Formula  Space group  System  Method  Remark  Result
CdSbP  C2  Cd vacancy, site 2b at 0 0.31 0.5, in the growth that favours it most  r2SCAN+rVV10 with HSE06 band edges  further charges may be stable  formation energy with Fermi level at valence band top (charge 0) 1.76 eV; formation energy with Fermi level at valence band top (charge -2) 2.16 eV
Al1 O6 Sb1 Zr1 (100) surface  P4_2nm  top layer 3 O, then AlZrSb, from the bulk band edges  HSE06  -  ionization energy 8.98 eV
rhombohedral BaTiO3  -  Ni dopant on a Ba site  HSE06  -  transition level above valence band (+2/+1) 0.24 eV; transition level below conduction band (+2/+1) 3.97 eV; transition level above valence band (+1/0) 1.50 eV; transition level below conduction band (+1/0) 2.70 eV; transition level above valence band (0/-1) 3.23 eV; transition level below conduction band (0/-1) 0.97 eV
Ir1 O6 Pd1 Sr3 (110) surface  C2/c  top layer O, then Sr and, on the other side, top layer SrO, then O  r²SCAN  -  mean surface energy 1.25 J/m²; empty surface states below conduction bottom 0.21 eV; mean tensile surface stress averaged over directions 0.3 N/m
Mg1 O4 Zn3 (10-1) surface  Cm  top layer Zn2O2, then MgZnO2, from the bulk band edges  r²SCAN  -  ionization energy 6.38 eV
Al18 Mg3 Ti2 (110) surface  Fd-3m  top layer 1.5 Al (out of 5 Al), then a half-occupied layer of MgTi, 2 Al, 3.5 Al (out of 5 Al) and Mg2TiAl4  r²SCAN  -  surface energy 1.35 J/m2
hexagonal La2O3  -  Sr dopant on a La site paired with a vacant La site  HSE06  Sr_La–v_La(+1) can rearrange into a lower defect; the host may rearrange around Sr_La–v_La(+1); a lower state of Sr_La–v_La(+1) may be missing; the host may rearrange around Sr_La(+1); the host may rearrange around v_La(0)  binding energy (positive if they attract) (Sr_La(+1) + v_La(0) → Sr_La–v_La(+1)) 1.52 eV
Co1 P1 Se1 (010) surface  Pbca  top layer Se, then CoP, from the bulk band edges  HSE06  -  electron affinity 4.40 eV
B4 MgSe  -  F dopant on a Se site  DD-RSH-CAM  -  transition level above valence band (+1/0) 3.62 eV; transition level below conduction band (+1/0) 1.01 eV; transition level above valence band (0/-1) 3.89 eV; transition level below conduction band (0/-1) 0.74 eV
K2GeF6  P-3m1  Ga on Ge's site  r2SCAN with HSE06 band edges  further charges may be stable  unpaired electrons (charge 0) 1; unpaired electrons (charge -1) 0.00
Ag1 In1 Th1  P6_3/mmc  -  r²SCAN  -  nearest neighbours (Ag–In) 2.88 Å; nearest neighbours (Th–Ag) 3.35 Å
Sb1 Tb1 Zr1 (103) surface  I4/mmm  top layer Zr, then Sb  r2SCAN+rVV10  -  work function 3.72 eV